Formula  Case  Theory  Remark  ¹¹⁵In C_Q [MHz]
amorphous ternary oxide containing indium and zinc in a mole ratio of 5 to 1  In atom (bonded to 6 O at 2.08 to 2.53 Å), quenched structure 6, no defects  HSE06 on r2SCAN geometries  such values missed their lab check, which had only other elements; a learned potential made the glass  349
amorphous In-Zn oxide (In:Zn = 1:3)  In atom (bonded to 5 O; 3.80 Å from the defect) at interstitial H (charge -1; as H on metal; nearest metals Zn at 1.7 Å, In at 1.9 Å, Zn at 2.2 Å, In at 2.5 Å and Zn at 2.9 Å)  HSE06 on r2SCAN geometries  such values missed their lab check, which had only other elements; a learned potential made the glass; usually not the lowest form at this charge  261